crystal & symmetry & system & method & remark & result \\
\hline
AuTa & - & (101) slab, film thickness ~12 Å, {111}-oriented with respect to the parent cubic axes, Zr in place of the outermost Ta & PBEsol & - & density of states N(E) averaged over approximately E$_{F}$ ± 0.2 eV 0.769 states/eV per atom \\
VTa$_{2}$HfC$_{3}$ & R3m & neutral vacancy on the Ta sublattice (site 1 of 2), supercell size: 28 atoms & HISS & - & density of states N(E) averaged over approximately E$_{F}$ ± 0.4 eV 0.264 states/eV per atom \\
MoW$_{2}$Ta$_{2}$S$_{10}$ & Cm & - & optB88-vdW & doubtful: it includes the strain energy of another functional's geometry & formation energy from the elements -1.19 eV atom⁻¹ \\
Sn$_{7}$Co$_{3}$ & Im-3m & neutral vacancy on the Sn sublattice (7-fold site), 40-atom simulation cell, Co-rich chemical potentials & AM05 & doubtful: it includes the strain energy of another functional's geometry & energy of formation 0.04 eV \\
Ir$_{2}$NbYSb$_{2}$ & Pmn2$_{1}$ & (010)-oriented surface, slab thickness = 9.0 Å & PBEsol & - & EA 3.48 eV \\
ZnCaGe & P-62m & (10-10)-oriented surface, slab thickness = 6.0 Å & PBEsol & - & electron work function 3.13 eV \\
SnAg$_{4}$Sb & P4/mmm & - & PBEsol & - & V/N 19.5 Å³ per atom \\
Co$_{2}$MgB$_{2}$ & I4/mmm & (100)-oriented surface, slab thickness = 5.1 Å & SCAN+rVV10 & doubtful: it includes the strain energy of another functional's geometry & E$_{surf}$ 2.98 J/m2 \\
Hf5TiN5 & C2/m & (100) surface, 14.1 Å film & r2SCAN+SOC & - & density of states N(E) averaged over approximately E$_{F}$ ± 0.2 eV 0.414 states/eV per atom \\
NiPt$_{5}$GeSi$_{2}$ & I-4m2 & - & PBEsol & - & formation energy from the elements -0.58 eV atom⁻¹ \\
LuPO4 & I41/a & (001) surface, 8.2 Å film & r²SCAN & - & E$_{vac}$ − E$_{VBM}$ 7.61 eV \\
Cu$_{4}$AgF$_{8}$ & C2/m & neutral vacancy on the Cu sublattice (site 2 of 2), supercell size: 26 atoms & PBEsol & - & net μ$_{spin}$ per cell 5.883 Bohr magnetons; max. atomic spin moment m$_{s}$ 0.672 Bohr magnetons \\